monoclinic Al3ScYN5 (space group Cm) was studied in revTPSS, where its mean electron effective mass equals 0.41 electron masses. trigonal Pb2Sb3AsO12 (space group P312) was studied in DFT-LDA, where its mean electron effective mass equals 0.39 electron masses. Within GGA-PBE, monoclinic NbAg3O4 (space group C2/c) is found to have a mean electron effective mass of 1.85 electron masses. tetragonal MoWMgCaO8 (space group I-4) was studied in GGA-PBE, where its mean electron effective mass equals 1.96 electron masses. Within PBEsol+U, tetragonal ordered SrHf0.25Ti0.25Zr0.5O3 (space group P4/m) (remark: doubtful) is found to have a mean electron effective mass of 0.75 electron masses. Within GGA-PBEsol, triclinic InAl5P2As3Sb (space group P1) is found to have a mean electron effective mass of 0.15 electron masses. monoclinic SnGe2N4 (space group P21/m) was studied in GGA-PBEsol, where its mean electron effective mass equals 0.19 electron masses. Within vdW-DF, a two-dimensional (2D) nanosheet of monoclinic ordered Hf0.5Zr0.5S2 (space group P21/m) (1 monolayer) (remark: doubtful) is found to have a mean electron effective mass of 0.48 electron masses. rhombohedral ordered InGa0.5Al0.5O3 (space group R3) was studied in GGA-PBE, where its mean electron effective mass equals 0.20 electron masses. Within PBEsol+D3, cubic ordered K2Se0.75S0.25 (space group Pm-3m) is found to have a mean electron effective mass of 0.33 electron masses. Within GGA-PBEsol, orthorhombic ZrAl2O5 (space group Cmcm) is found to have a mean electron effective mass of 1.46 electron masses. rhombohedral Au3AsS3 (space group R3c) was studied in LAK, where its mean electron effective mass equals 0.33 electron masses. Within DFT-LDA, trigonal Ga2InSc6N9 (space group P-31m) is found to have a mean electron effective mass of 0.45 electron masses. triclinic ordered MgSi0.25Ge0.75N2 (space group P1) was studied in GGA-PBE, where its mean electron effective mass equals 0.27 electron masses. Within GGA-PBEsol, orthorhombic ZnCdGeO4 (space group Pmma) is found to have a mean electron effective mass of 0.16 electron masses. orthorhombic ordered Y2Se0.5S0.5Te2 (space group Imm2) was studied in GGA-PBE, where its mean electron effective mass equals 0.87 electron masses.